DFT results

When ScVMoO7 (R3m, No. 160) is calculated with r²SCAN+rVV10, the formation energy is -2.67 eV per atom. We ran r2SCAN on Sr3Tm2Si5 (P21/m) (remark: 4f moments left out) and found that its magnetic moment is 0.00 μB/atom. When a (101) slab of VPdAu (Imm2, No. 44) is calculated with LDA, the surface formation energy is 2.29 J/m². We ran r²SCAN+U on VOF (Pna2_1, No. 33) and found that its maximum local magnetic moment is 1.52 μB, its net magnetization is 0.72 T and its lowest energy among non-FM spin configurations, referenced to FM is 15.3 meV per magnetic atom.